First-principles data

A Ga atom (bonded to 5 O; 3.74 Å from the defect) at an O vacancy (charge 0; the missing O was bonded to 2 In, 1 Ga and 1 Zn; nearest metals In at 2.0 Å, In at 2.1 Å, Ga at 2.4 Å, Zn at 2.4 Å and In at 3.2 Å) in amorphous InGaZnO4 was studied in LAK on r²SCAN geometries (remark: such values missed their lab check; a learned potential made the glass), where its ⁷¹Ga quadrupolar coupling constant C_Q equals 11.0 MHz.